Computed values

Compound; Case; Theory; Shortest nitrogen–fluorine distance [angstrom]; N–Br separation [angstrom]
gaseous NF2Br⁻; doublet, in loosely held pieces, anion of: bromodifluoroamine; ωB97X-D3(BJ); 1.355; 3.161